Formula, Symmetry, System, Functional, Remark, Result
Os, P6₃/mmc, "freestanding 0.65 nm (0001) film, slab of 3 atomic layers, ordered H adlayer (7.7 atoms/nm²) on the top surface", RPBE on rescaled r2SCAN geometries, this method missed its lab check on elements' work functions, WF (avg. of top and bottom faces) 5.02 eV
RuO₂(110) clean surface, -, "reaction NH3 → NH2* + H* (dissociative adsorption), 1.18 nm² surface cell", transition-state theory on rev-vdW-DF2//r2SCAN+rVV10, r2SCAN+rVV10 missed its lab check on barriers; its electronic state is in doubt; r2SCAN+rVV10's magnetism here may be an artefact, log10(k/s⁻¹) from the adsorbed state at 100 °C 6.7; log10(k/s⁻¹) from the adsorbed state at 200 °C 7.8; log10(k/s⁻¹) from the adsorbed state at 300 °C 8.6; log10(k/s⁻¹) from the adsorbed state at 400 °C 9.2
rutile SnO2, P42/mnm, "Ta on Sn's site next to a vacancy of Sn, charge -2, spin 1/2, about C1 symmetry, nucleus: Sn with 6 O at 2.05 to 2.08 Å, 3.98 Å from the atom with the most spin", r2SCAN on HSE06 geometries, -, Voronoi atomic spin population ρ -0.001 electrons
a single Ag adatom on Ti(0001) under 1.5% of biaxial compression, -, -, DFT-PBEsol, the same calculation in r2SCAN+rVV10 missed its lab check on metal adatoms; the program warned about an electronic state, "adatom adsorption energy E_ads (gas-phase atom as zero, negative if bound) -3.316 eV"
"layered hexagonal AlN alloyed with Ca and Ti (16.7% and 16.7% of the cation sublattice, respectively), flat layers imposed", -, "lattice-matched in plane to wurtzite (0001), biaxially strained by 0%, one SQS supercell (Al₃₂Ca₈Ti₈N₄₈)", r2SCAN+rVV10, -, effective coordination number around N 3.3; mean bond length around N 1.880 angstrom
InGaZnO4, P2/m, "N on O's site next to W on In's site, Ga and Zn ordered in rows, charge +1, spin 1/2, on the In site with 6 O at a mean 2.19 Å and the O site with 1 Ga and 3 In at a mean 2.15 Å, about Cs symmetry, nucleus: N with 1 W at 1.80 Å, 1 Ga at 2.04 Å and 2 In at 2.37 Å, part of the defect, 1.8 Å from the atom with the most spin", r2SCAN on HSE06 geometries, sensitive to the k-mesh; in a test radical the isotropic part was over 25% off the all-electron value, isotropic hyperfine parameter A_iso of ¹⁴N -3.44 MHz; ¹⁴N dipolar HFCC A_dip (A∥ = A_iso + 2A_dip) 1.29 MHz
a-In-Ga-O (cation ratio In:Ga = 1:2), -, "Ga atom (bonded to 6 O; 3.71 Å from the defect) at an O vacancy holding two H (charge +2; as one H on metal and a hydroxyl; the missing O was bonded to 2 In and 1 Ga; nearest metals Ga at 1.9 Å, In at 2.7 Å, Ga at 3.0 Å, Ga at 3.2 Å and In at 3.4 Å)", DFT (r2SCAN), such values missed their lab check; a learned potential made the glass, nuclear quadrupole coupling constant C_Q of ⁷¹Ga 16.3 MHz; EFG asymmetry parameter η 0.09
sixfold-coordinated site on ScF₃(100), -, "ligand transfer F* + Al(CH3)3 → CH3* + AlF(CH3)2, which hands CH3 to a top Sc atom (originally bonded to 6 F), 1.62 nm² surface cell", transition-state theory on r2SCAN+rVV10, this method missed its lab check on barriers; a higher saddle may lie on the way; a lower path may exist; the products lie above the transition state, log10(k/s⁻¹) from the adsorbed state at 150 °C 5.9; log10(k/s⁻¹) from the adsorbed state at 250 °C 7.0; log10(k/s⁻¹) from the adsorbed state at 350 °C 7.8